DFT results

[DFT (r2SCAN)] ZrHf₆CN₆ (space group Cm, monoclinic), sulfur substituting for nitrogen (site 2 of 6), on 1 of 18 sublattice sites: average DOS within approximately ±0.4 eV of the Fermi level = 0.278 states/eV per atom
[hybrid DFT (HSE06)] RuSn2 (space group I4/mcm), Pt substituting for Ru, 1 in 8: average DOS within approximately ±0.4 eV of the Fermi level = 0.407 states/eV per atom
[DFT (LDA)] Al₂PtIrMg₄ (space group P6̄m2, hexagonal): average DOS within approximately ±0.4 eV of the Fermi level = 0.443 states/eV per atom
[MS-PBEl] Ga₃AgAu₄Sr₂ (space group C222, orthorhombic): average DOS within approximately ±0.4 eV of the Fermi level = 0.411 states/eV per atom
[DFT (r2SCAN)] Sn₂In₃CoCa₃ (space group P6̄2m, hexagonal), neutral antisite tin on the calcium sublattice, calculated in a cell of 27 atoms: average DOS within approximately ±0.4 eV of the Fermi level = 0.330 states/eV per atom
[DFT (r2SCAN)] CuY₃Mg₃Si₂ (space group P6̄2m, hexagonal), hafnium substituting for yttrium, on 1 of 9 sublattice sites: average DOS within approximately ±0.4 eV of the Fermi level = 0.382 states/eV per atom
[optPBE-vdW] Sr2Zn3Ga4Si (space group P-4m2), neutral Ga vacancy (site 3 of 3), 30-atom cell: average DOS within approximately ±0.4 eV of the Fermi level = 0.335 states/eV per atom
[r2SCAN+SOC] SnHf₄C₂Se (space group P6̄m2, hexagonal), bromine substituting for selenium, on 1 of 4 sublattice sites: average DOS within approximately ±0.4 eV of the Fermi level = 0.287 states/eV per atom